When an O atom (of a hydroxyl; neighbours Zn at 1.97 Å (which has 4 O), Zn at 2.05 Å (5 O); H at 0.965 Å; 0.96 Å from the defect) at interstitial H (charge -1; as a hydroxyl; nearest metals Zn at 2.3 Å, Zn at 2.5 Å, Ga at 2.6 Å, Zn at 2.6 Å and Ga at 2.7 Å) in InGaZnO$_4$ in the amorphous phase is calculated with LAK ΔSCF on r2SCAN geometries (remark: a learned potential made the glass; metals trap two of the electrons, and in HSE06 such forms are almost never as stable as charge +1; without the cell's charged background, about 0.2 eV higher per unit of positive charge), the O 1s XPS binding energy shift vs. the mean over O atoms in the defect-free film is 0.46 eV.